Simulation summary

With r2SCAN+U+rVV10, we obtain for CuOs2F12 (space group P-1, triclinic) a distance between the nearest osmium and fluorine atoms of 1.84 Å and a distance between the nearest copper and fluorine atoms of 1.91 Å.